Simulation summary

r²SCAN run on Al6PAs5 (space group No. 21), under biaxial strain of +1.5% in the (001) plane finished: longest Al bond length in the first coordination shell = 2.470 Å, out-of-plane strain ε⊥ for the (001) orientation = -1.458 %
r²SCAN run on GaAl7N8 (space group No. 65), under biaxial strain of -1% in the (001) plane finished: longest Al bond length in the first coordination shell = 2.027 Å, out-of-plane strain ε⊥ for the (001) orientation = 0.293 %
r²SCAN run on In2AlGaSe6 (space group No. 1), at a pressure of 8 GPa finished: longest Al bond length in the first coordination shell = 2.394 Å, ΔV/V0 = -16.15 %
HSE06 run on Al4GeHfO10 (space group No. 38), at a pressure of 10 GPa finished: longest Al bond length in the first coordination shell = 2.123 Å, ΔV/V0 = -4.509 %
r²SCAN run on AlB4N5 (space group No. 44) finished: longest Al bond length in the first coordination shell = 1.830 Å
PBEsol run on Ru4NiPdAl4 (space group No. 38) finished: longest Al bond length in the first coordination shell = 2.564 Å
r²SCAN run on In2AlGaB2N6 (space group P1), at 3 GPa finished: longest Al bond length in the first coordination shell = 1.947 Å, ΔV/V0 = -1.835 %
r²SCAN run on alpha-Al4SiC4, ε_[11-20] = +1.5%, uniaxial (remark: doubtful: a label or description may not fit the structure that was computed) finished: longest Al bond length in the first coordination shell = 2.167 Å
r²SCAN run on GaAlB2N4 (space group No. 38), under biaxial strain of +0.8% in the (001) plane finished: longest Al bond length in the first coordination shell = 1.851 Å, out-of-plane strain ε⊥ for the (001) orientation = -0.537 %
HSE06 run on ScGaAl2N4 (space group No. 65) finished: longest Al bond length in the first coordination shell = 2.108 Å
PBEsol run on AlB2PAs2 (space group Imm2), +2% uniaxial strain along [010] finished: longest Al bond length in the first coordination shell = 2.456 Å, average Poisson strain = -0.409 %
PBEsol run on InAlSTe (space group No. 6), under biaxial strain of -0.5% in the (001) plane finished: longest Al bond length in the first coordination shell = 2.721 Å, out-of-plane strain ε⊥ for the (001) orientation = 0.252 %
r²SCAN run on Y6AlGaSe4 (space group No. 12), under biaxial strain of +0.5% in the (001) plane finished: longest Al bond length in the first coordination shell = 2.967 Å, out-of-plane strain ε⊥ for the (001) orientation = -0.463 %
r²SCAN run on InAl4N5 (space group No. 44), under biaxial strain of -1% in the (001) plane finished: longest Al bond length in the first coordination shell = 1.915 Å, out-of-plane strain ε⊥ for the (001) orientation = 1.095 %
HSE06 run on AlNbO4 (space group No. 65), under biaxial strain of +2% in the (100) plane finished: longest Al bond length in the first coordination shell = 2.010 Å, out-of-plane strain ε⊥ for the (100) orientation = -0.384 %
r²SCAN run on V5Al (space group No. 65), at a pressure of 10 GPa finished: longest Al bond length in the first coordination shell = 2.999 Å, ΔV/V0 = -4.974 %